| Formula | Symmetry | Method | Calculated band gap [eV] |
|---|---|---|---|
| Ca<sub>2</sub>YRh<sub>9</sub> | R-3m | r²SCAN | 0.00 |
| CaLaPd<sub>4</sub> | F-43m | r²SCAN | 0.00 |
| CuPuF<sub>6</sub> | P-1 | r2SCAN+U | 1.25 |
| AgGaO(SeO<sub>4</sub>) | C2/c | HSE | 2.51 |